formula, symmetry, case, method, remark, result
Li2TeF6, P-31m, -, SevenNet-l3i5+D3(BJ) (machine-learned potential), -, elastic stiffness constant C44 41.04 GPa; VRH Poisson's ratio 0.283; longitudinal sound speed in the polycrystalline material 4.767 km s⁻¹; polycrystalline transverse sound velocity 2.624 km s⁻¹; θ_D from elastic constants 383.4 K
LaPdSn, P-62m, +1.5% uniaxial strain along [11-20], CHGNet 0.3.0 (machine-learned potential), -, lowest zone-center optical phonon frequency (negative if imaginary) 35.85 cm⁻¹
AgAl4, R-3m, +2% uniaxial strain along [11-20], r2SCAN meta-GGA, -, lowest zone-center optical phonon frequency (negative if imaginary) 74.86 cm⁻¹
Sr6S5Se, C2/m, +0.75% biaxial strain in the (001) plane, HSE06 hybrid DFT, -, cell volume per atom 28.3 A^3/atom
ordered Zn0.8Hg0.2Se0.2Te0.8, I-4, -, MACE-MPA-0 (machine-learned potential), without LO-TO splitting, highest Γ-point phonon frequency 182 cm⁻¹
SrYAu2Zn2, P-3m1, -, DFT-LDA, -, electronic density of states near the Fermi level (within about 0.2 eV) 0.639 states/eV per atom
SnTiS2Se2, P3m1, -, DFT-LDA, -, heat of formation -0.82 eV atom⁻¹
BaIr2B2, Fddd, -, r2SCAN meta-GGA, -, electron-phonon resistivity at 300 K 43.5 μΩ-cm
Zr5Zn, P-62m, +1.5% shear strain between [1-100] and [11-20], HSE06 hybrid DFT, without LO-TO splitting, highest Γ-point phonon frequency 206 cm⁻¹
LuPd, Cmcm, on the lattice of YPd, HSE06 hybrid DFT, -, theoretical band gap 0.00 eV
Sn2H3Br, Cmcm, -, r2SCANh, -, theoretical band gap 1.19 eV
LaGeN2F, Cmcm, -, r2SCAN meta-GGA, -, heat of formation -1.29 eV atom⁻¹